Calculated properties

rhombohedral BaCaBiBr (10-11) in R-3m (d_slab = 4.5 Å) was studied in HISS, where its ionization energy equals 4.71 eV.
The (010) surface of Na3SbCo2O6 in C2/m (4.5 Å film) was studied in r2SCAN+rVV10 (remark: doubtful: the run may have ended in a false, metastable or unconverged electronic or spin state), where its ionization energy equals 3.75 eV.
rhombohedral HgGe2S2 (11-20) in R-3m (d_slab = 3.6 Å) was studied in optB88-vdW, where its ionization energy equals 4.65 eV.
Within DFT (r2SCAN), trigonal BeCdSSe (11-20) in P3m1 (d_slab = 9.5 Å) is found to have an ionization energy of 5.65 eV.
trigonal GaB2P2Sb (11-20) in P3m1 (d_slab = 7.2 Å) was studied in DFT-PBEsol, where its ionization energy equals 4.90 eV.
Within hybrid DFT (HSE06), monoclinic SrTcO3 (110) in C2/m (d_slab = 10.4 Å) is found to have an ionization energy of 4.35 eV.
Within optB88-vdW, a sheet of MoSTe in Imm2 (1 layer) is found to have an ionization energy of 5.26 eV.
Within r2SCAN+D3(BJ)-ATM, the (11-20) surface of InGa2B2P5 in R3m (5.4 Å film) (remark: doubtful: the cells may differ in a second way, such as a distortion that only some of them made, so their differences needn't come from the stated change) is found to have an ionization energy of 4.63 eV.
tetragonal In2AsSb (110) in I-42d (d_slab = 11.2 Å) was studied in MS-B86bl, where its ionization energy equals 4.63 eV.
orthorhombic MgZn4S4Se (100) in Imm2 (d_slab = 5.8 Å) was studied in DFT-PBEsol, where its ionization energy equals 5.61 eV.
Within DFT (r2SCAN), the (10-10) surface of TiMn2O6 in P-31m (16.5 Å film) (remark: not the ground state) is found to have an ionization energy of 5.94 eV.
A 2D sheet of monoclinic AuPS2 in Pm (2L) was studied in DFT (LDA) (remark: doubtful), where its ionization energy equals 4.72 eV.